Within WC, cubic TiNi₄Au (F4̄3m, cubic) (10 GPa) is found to have a volume per atom of 11.7 Å3/atom.
tetragonal Cr₂FeGaN (P4/mmm, tetragonal) ((001) in-plane biaxial strain of +1.2%) was studied in DFT-LDA, where its net magnetization equals 0.29 μ_B/atom.